compound	space group	case	functional	remark	result
OH-terminated amorphous InGaZnO4 (6.9 OH nm⁻²)	-	band of the symmetric Si-Cl stretch of Cl bonded to Si (the 2nd highest in wavenumber of 3 such; one mode per cell) at the reacting site before the step O-H* + O-Si(SiCl3)Cl2* → (O)2Si(SiCl3)Cl* + HCl (earlier: Si2Cl6 binds at O-H and loses Cl as HCl; SiCl3 = trichlorosilyl), 1.2 nm² cell	GGA-PBEsol	one small patch, and a learned potential made the glass	mean length of the bonds involved in the stretch 2.059 angstrom
a-Hf2Si2O5N2	-	one triplet O2 molecule	PBE0-D3(BJ) on r2SCAN+rVV10 geometries	not checked against measurements; a learned potential made the glass; the search can miss sites where the gas takes an electron or reacts; in some cells the gas is partly an ion, which semilocal DFT favours, or some of the gas's spin passes to the glass	solution energy E_sol at the lowest-energy site (gas-phase reference, negative = bound, median over 5 simulation cells) 0.20 eV
gaseous RhCl2F4	-	-	ωB97X-D3(BJ)	a species has a lower, rearranged form	dipole moment μ 3.29 D
normal C–C bond with one extra Cl close to the SiO2/4H-SiC interface on the polar faces (model 4)	-	1.1 Å into the 4H-SiC from interface 1, the Si face, (0001), of 4H-SiC against SiO2	HSE06	one site in one model; the passivant doesn't stay bonded at the defect; the defect moves or rebonds away from this site; its depth differs with its charge; this method missed its lab check	thermodynamic transition level ε(+1/-1) relative to the 4H-SiC valence band maximum 1.32 eV
bare β-Si3N4(0001)	-	O atom (in CO; bonded to C) of reacted Mo(CO)6 (split into C5MoO5 (on N and Si) and CO (on N and Si)), coverage 0.67 per nm²	r2SCAN+rVV10	the surface is metastable, as it has a lower form; other products may be lower	O–C bond length 1.20 angstrom; height above the topmost non-hydrogen atom of the adsorbate-free surface 1.9 angstrom
amorphous TiO2	-	reaction Ti-O + H2S → Ti-SH + H-O of one molecule with one Ti-O bond, at one 2.17 Å bond picked as typical, with the attacked Ti bonded to 6 O, and the leaving O to 3 Ti at angles of 102° and 112° to the bond, before the molecule comes	r2SCAN+rVV10	a learned potential made the glass	Bader atomic charge Q of the attacked titanium centre 2.33 e; net Bader charge on the departing O -1.22 e
the aqueous cleavage of the Ga-As bond of Ga(OH)2(H2O)-AsH2 (a cluster model of GaAs) by HF	-	no further explicit waters, etchant at 1 mol/L, a path on which the metal first binds the new group	ωB97M-V/SMD//B3LYP-D4	this method missed its lab check; the vibrations don't confirm a saddle; includes the metal's uptake of water; the metal may hold too few waters	electronic energy ΔE of the third TS (rupture of the Ga–As bond) measured from the isolated reactants -48.9 kJ mol⁻¹
interstitial oxygen near the interface between amorphous ZrO2 and the underlying amorphous Al2O3	-	5.3 Å into the amorphous ZrO2 from interface 1, bonded to 3 Zr at charge +2, bonded to 3 Zr at charge -2, Fermi level at the VBM of amorphous ZrO2, against O2 molecules	HISS	one site in one model; not converged with the cell's size; its depth differs with its charge; not checked against measurements	defect formation energy E_f for q = -2 5.34 eV
PH3 on fluorinated h-La2O3(0001) (15.0 F/nm²)	-	coverage 0.83 per nm², intact	rev-vdW-DF2//r2SCAN+rVV10	not checked against measurements; one of several forms of this termination; the surface is metastable, as it has a lower form	adsorption energy, defined as E(adsorbate/surface) − E(surface) − E(free adsorbate) -0.41 eV
gaseous RhH(GeH3)Cl(CO)2	-	-	ωB97X-D3(BJ)	-	dipole moment μ 4.01 D
WSi2	I4/mmm	interstitial W	r²SCAN	this method missed its lab check on diffusion in compounds; its lowest form is W on Si's site plus Si interstitial; a lower path may exist	activation energy for migration within the ab plane 1.62 eV; activated-state energy for defect transport parallel to the basal plane, measured from the unreconstructed structure 0.02 eV; Em along c 3.04 eV; saddle-point energy relative to the unreconstructed defect, along c 1.44 eV
fluorinated monoclinic HfO2(-111), with 18.3 F per nm²	-	C atom (bonded to 2 O and C) of intact adsorbed EtCOOH, coverage 0.76 per nm²	PBEsol ΔSCF on r2SCAN+rVV10 geometries	its lab check passed, but had no case like this; the surface is metastable, as it has a lower form; a bond of the surface opens; less sure, as electrons probably drifted into a level that the hole pulls down	C 1s binding energy (referenced to the vacuum level of the adsorbate-free surface, calibrated to one measured line) 295.79 eV
reaction Sc(Me-amd)Cp2* → Sc(cyclo[CCHCHCHCH])(Me-amd)(Cp)* + H* on Al/Sc-terminated Al3Sc(111) precovered with 10.3 Sc per nm²	-	2.03 nm² cell, Me-amd: N,N'-dimethylacetamidinate	rev-vdW-DF2	this method missed its lab check on clean surfaces' barriers; the barrier may be far too high, as the path may not begin at the reactant's lowest pose; the surface itself rearranges; the program warned about an electronic state; the barrier may be far too high, as the top wasn't joined to the reactant; no saddle, as the path falls straight to the products	highest energy on the proposed pathway, relative to the vapour-phase reactant -3.82 eV
interstitial O near the interface of amorphous La2O3 on amorphous SiO2	-	4.4 Å into the amorphous La2O3 from interface 1, bonded to 2 La + 1 Si at charge +2, bonded to 2 La + 1 Si at charge -2	HSE06	one site in one model; a metastable level; includes a wider rearrangement of the stack; the defect moves or rebonds away from this site; its depth differs with its charge; this method missed its lab check	Fermi level above the amorphous La2O3 VBM at which charge states -1 and -2 have equal formation energy 1.10 eV; (-1/-2) charge transition level below the CBM of amorphous La2O3 3.63 eV; Fermi level above the amorphous SiO2 VBM at which charge states -1 and -2 have equal formation energy 3.17 eV; (-1/-2) charge transition level below the CBM of amorphous SiO2 4.30 eV
sixfold-coordinated site on GaF3(01-12)	-	reaction Ga(HCOO)* + F* + HCOOH(g) → Ga(HCOO)2* + HF(g) at a top Ga atom (originally bonded to 6 F), 2.01 nm² cell	RPBE//r2SCAN+rVV10	not checked against measurements; a state may be metastable	reaction energy for uptake of the ligand 0.26 eV
amorphous In-Ga oxide (In:Ga = 1:2)	-	Ga atom (bonded to 4 O; 3.64 Å from the defect) at an O vacancy with two H 3.5 and 4.1 Å away (charge 0; as two H on metals; the missing O was bonded to 1 In and 2 Ga; the metals nearest to the vacant site are Ga at 2.0 Å, In at 2.0 Å, Ga at 2.3 Å, In at 3.0 Å and In at 3.5 Å)	r²SCAN	not checked against measurements; a learned potential made the glass; with the core hole its sign may differ	initial-state Ga 1s core-level binding energy shift relative to the Ga average in the defect-free film 0.07 eV; defect-induced initial-state shift in the Ga 1s binding energy of the same atom 0.28 eV
V_Si near the Si3N4/Si(001) interface	-	9.3 Å into the Si from interface 1, at a site bonded to 4 Si	HSE06	one site in one model; a nearby site is lower; a lower state of another sort isn't counted; the defect moves or rebonds away from this site; this method missed its lab check	U_eff (q = 0) 0.32 eV
reaction of Al(CH3)I2 with HI to form AlI3 and CH4 in the gas phase	-	-	ωB97X-D3(BJ)	-	ΔSr(T = 298 K, P = 1 bar) -32.8 J/(mol K); ZPE correction to ΔH_rxn 12.3 kJ mol⁻¹
amorphous mixed oxide of indium, gallium and zinc in the atomic proportions 2:1:1	-	O atom (bonded to 2 In and 1 Ga; 3.99 Å from the defect) at an O vacancy holding one H (charge -1; as H on metal; the missing O was bonded to 1 In, 1 Ga and 1 Zn; nearest metals Ga at 1.5 Å, In at 1.8 Å, Zn at 2.1 Å, In at 3.6 Å and In at 3.6 Å)	r²SCAN	not checked against measurements; a learned potential made the glass; it may ionize in a larger cell; metals trap two of the electrons, and in HSE06 such forms are almost never as stable as charge +1; without the cell's charged background, about 0.2 eV higher per unit of positive charge; with the core hole its sign may differ	initial-state O 1s core-level binding energy shift relative to the O average in the defect-free film -0.60 eV; defect-induced initial-state shift in the O 1s binding energy of the same atom -0.07 eV
amorphous HfO2/monolayer WS2 stack	-	Hf atom (bonded to 6 O at 1.95 to 2.68 Å; 2.5 Å from the defect's centre; 2.5 Å into the amorphous HfO2 from the interface) at an O vacancy (charge +2; 1.1 Å into the amorphous HfO2 from the interface) in a stack	HSE06 ΔSCF on HSE06+D3(BJ) geometries	atoms' shifts narrowly missed their lab check; one small model of the interface; atoms move off their sites; the defect has rebonded away from its first site; the frozen core made Hf's shifts 21% too large in test molecules	Hf 4f core-level shift relative to the same atom in the defect-free structure 0.97 eV
HF2⁻-mediated Ti–O bond scission in the TiO2 model cluster Ti(OH)3-OTi(OH)3 in water	-	2 further explicit waters, etchant at 1 mol/L, a path on which the metal first binds the new group	LC-ωPBE-D3(BJ)/SMD//B3LYP-D4	this method missed its lab check; includes the metal's uptake of water; the metal may hold too few waters; forms with a further bridge, which can be much lower, were left out	ΔGPC relative to isolated reactants (T = 25 °C) -21.9 kJ mol⁻¹
Nb	Im-3m, cubic	B trapped at a vacancy, B next to 11 Nb	r²SCAN	not checked against measurements	binding energy of interstitial boron to the vacancy excluding ZPE (positive for attraction) 1.37 eV; interstitial B–vacancy binding energy including zero-point energy (positive = attractive) 1.45 eV
HF2⁻-mediated Ge–Si bond scission in the SiGe model cluster Ge(SiH3)(OH)F-SiH3 in water	-	3 further explicit waters, etchant at 1 mol/L, associative path	r2SCAN-D4/SMD//B3LYP-D4	this method missed its lab check; ωB97M-V's barriers for Ge and SiGe are far above those from measured etch rates	activation free energy at 25 °C (largest rise from the reactants or any earlier minimum) 129.7 kJ mol⁻¹; log10 of the Eyring rate constant per bond (s⁻¹) at 25 °C and 1 M etchant -9.9
InAl7N8	Cm, monoclinic	boron substitutional on nitrogen (B_N), an ordered alloy, on the 2a site with 4 Al neighbours at a mean 1.94 Å, with chemical potentials relative to the elements of -2.55 eV for B and -0.2 eV for N	r2SCAN with HSE06 band edges	an unsure finite-size correction; not checked against measurements	formation energy E_f of the defect with charge +6 for a Fermi level at the top of the valence band 2.62 eV; formation energy E_f of the defect with charge +5 for a Fermi level at the top of the valence band 3.12 eV
gaseous SH(OEt)	-	name: ethoxohydridosulfur	binary-encounter-Bethe (BEB) theory on G0W0 levels//ωB97X-D3(BJ)	this method missed its lab check	peak electron-impact total ionization cross section (TICS) 11.5 Å²
amorphous In-Ga oxide (In:Ga = 1:5)	-	O atom (bonded to 1 In and 2 Ga; 3.96 Å from the defect) at an O vacancy holding one H (charge -1; as H on metal; the missing O was bonded to 1 In and 2 Ga; nearest metals Ga at 1.7 Å, In at 1.9 Å, Ga at 2.1 Å, Ga at 3.1 Å and Ga at 3.6 Å)	r²SCAN	such values missed their lab check; a learned potential made the glass; metals trap two of the electrons, and in HSE06 such forms are almost never as stable as charge +1	¹⁷O QCC (C_Q) 4.48 MHz; quadrupole asymmetry parameter η 0.27
Al2O3 on In0.5Ga0.5As(001) with As termination	-	O atom (bonded to 3 Al at 1.82 to 1.90 Å; 2.4 Å from the defect's centre; 3.5 Å into the amorphous Al2O3 from the interface) at an O vacancy (charge 0; 2.8 Å into the amorphous Al2O3 from the interface) in a stack	r2SCAN ΔSCF on HSE06 geometries	atoms' shifts narrowly missed their lab check; one small model of the interface; the alloy is an ordered stand-in	O 1s core-level shift with respect to the mean binding energy in the interior of a-Al2O3 without the defect 0.41 eV
amorphous mixed oxide of indium, gallium and zinc in the atomic proportions 1:4:1	-	Ga atom (bonded to 5 O; 3.44 Å from the defect) at an O vacancy (charge +2; the missing O was bonded to 1 In and 2 Ga; nearest metals Ga at 2.6 Å, In at 2.6 Å, Ga at 2.8 Å, Ga at 3.0 Å and Ga at 3.2 Å)	LAK on r2SCAN geometries	such values missed their lab check; a learned potential made the glass; the sign means little, as η is near 1	NQCC C_Q for Ga-71 -15.4 MHz
hydroxylated m-ZrO2(001) slab carrying 7.5 bridging OH groups per square nanometre	-	reaction O-Ti(OiPr)3* + H2O → O-Ti(OH)(OiPr)2* + iPrOH (co-reactant's ligand exchange; following O-H* + Ti(OiPr)4 → O-Ti(OiPr)3* + iPrOH; the grafted Ti is bonded to two O and one OH of the surface), 1.07 nm² cell	r2SCAN+rVV10	not checked against measurements	energy of adsorption of the unreacted species (exothermic taken as negative) -0.99 eV; final-state energy with the by-product desorbed, referenced to the isolated reactants 0.30 eV; reaction energy from isolated reactants to adsorbed products (before desorption) -0.78 eV; energy of desorption of the volatile reaction product 1.08 eV
H in place of one Si atom 2.6 Å below the Si-terminated MnP-type RhSi(011) surface	-	axes b < a < c	rev-vdW-DF2	this method missed its lab check on pure metals	substitution energy of H for Si, H from gaseous ½ H2, Si returned to solid Si 2.49 eV; segregation energy E_seg with respect to the same type of site at a depth of 4.2 Å (negative if this site is favoured) -0.09 eV
wz-AlN:Li,Si with 8.33% Li and 16.7% Si as percentages of all cation sites	-	stress-free, one quasi-random Al36Si8Li4N48 cell, uniform polarization reversal through the layered hexagonal structure	r2SCAN+rVV10	-	average anion displacement during polarization switching, measured against the cations 1.184 angstrom; average effective charge carried by an anion during switching -2.99 e
Mo(110)/a-SiO2/Mo(110) MIM structure with 1.8 added oxygen atoms per nm²	-	Mo atom (bonded to 1 F at 2.14 Å, 1 O at 2.22 Å and 8 Mo at 2.65 to 3.17 Å; bonded to the added F; in the electrode's outer plane) at interstitial F (1.7 Å into the amorphous SiO2 from the electrode's outer plane) in a stack	r2SCAN ΔSCF	atoms' shifts narrowly missed their lab check; one small model of the interface; the stack has a lower, rebuilt form	Fermi-level-referenced Mo 3d5/2 binding energy (calibrated with one measured line) 228.25 eV; Mo 3d BE shift vs. the mean BE inside the defect-free electrode 0.18 eV